Calculated properties

| Formula | Case | Theory | Remark | Result |
|---|---|---|---|---|
| clean c-TaN(100) with a distorted structure | Cl atom (bonded to Si, and to Ta of the surface; one of 3 alike) of intact adsorbed SiCl4, at a coverage of 0.65/nm² | PBEsol ΔSCF on r²SCAN+rVV10 geometries | not checked against measurements; the thin slab distorts; the surface is metastable, as it has a lower form; partly dissociated, with a bond stretched by over 18%; the slab is probably too thin, so it may be 0.4 eV off; at best metastable, as a reacted form is lower | Cl 2p3/2 BE shift (after adding the work function of the surface without adsorbates, reference: Cl attached to Si in SiCl4 vapor) -3.94 eV |
| Ir(111), with a quarter layer of O in fcc hollows (2×2) | Cl atom (bonded to Mo; Cl-Mo 2.29 Å) of intact adsorbed MoCl5, coverage 0.98 per nm² | RPBE ΔSCF on r²SCAN+rVV10 geometries | not checked against measurements; may be in another magnetic state; at best metastable, as a reacted form is lower; a bond of the surface opens | Cl 2p3/2 BE shift (after adding the work function of the surface without adsorbates, reference: Cl attached to H in HCl vapor) -4.59 eV |